{"formula": "clean β-Si3N4(0001) slab", "case": "surface Si atom (bonded to 3 N, and to O of the adsorbate; 0.2 Å below the adsorbate-free surface's top heavy atom; one of 2 alike) beside intact adsorbed dicobalt hexacarbonyl tert-butylacetylene, adsorbate coverage of 0.67 per nm²", "xc": "r2SCAN+rVV10", "remark": "the surface is metastable, as it has a lower form; partly dissociated, with a bond stretched by over 18%; at best metastable, as a reacted form is lower; a bond of the surface opens", "shortest bond length Si-N [Å]": 1.63, "longest bond length Si-N [Å]": 1.77, "bond length Si-O (to the adsorbate) [Å]": 1.71}